First-principles data

## Pb5S4Se (R-3m, rhombohedral)
vdW-DF-cx results
E_f: -0.64 eV per atom

## HfZrNbN3 (P63mc)
HSE06 results
remark: doubtful: it includes the strain energy of another functional's geometry
E_f: -1.58 eV per atom

## Ag2ZnSnS4 (Pc, monoclinic)
PET-OMAD-S+D3(BJ) (machine-learned potential) results
E_f: -0.44 eV per atom

## LiMoOsGa (F-43m, cubic)
HSE06 results
E_f: -0.25 eV per atom

## Mg4AlNbO8 (F-43m, cubic)
PBEsol results
E_f: -2.86 eV per atom

## NiPdAgIn (Pmmm, orthorhombic)
PBEsol results
E_f: -0.19 eV per atom

## LaAuZn2Ge (I4mm)
AM05 results
E_f: -0.59 eV per atom

## NaK2Cl3 (I4/mmm)
LDA results
E_f: -2.30 eV per atom

## Cs5CuSbAs (R3m, rhombohedral)
r2SCAN+D3(BJ)+SOC results
E_f: -0.47 eV per atom

## Ga3Al2P2N3 (R3m, rhombohedral)
LDA results
remark: doubtful: it includes the strain energy of another functional's geometry
E_f: -0.60 eV per atom

## Li2SrGeS4 (I-42m, tetragonal)
LDA results
remark: doubtful: it includes the strain energy of another functional's geometry
E_f: -1.38 eV per atom

## LaTi2NiPd (I4mm, tetragonal)
MACE-MPA-0 (machine-learned potential) results
E_f: -0.35 eV per atom

## HfMo2NbN4 (Pmm2, orthorhombic)
PBEsol results
E_f: -1.01 eV per atom

## CuAlCOCl4 (P-1, triclinic)
rVV10 results
E_f: -1.24 eV per atom

## CaIn2P2 (R-3m, rhombohedral)
HSE06 results
remark: doubtful: it includes the strain energy of another functional's geometry
E_f: -0.69 eV per atom

## WTi3N4 (Cmm2)
r²SCAN results
E_f: -1.41 eV per atom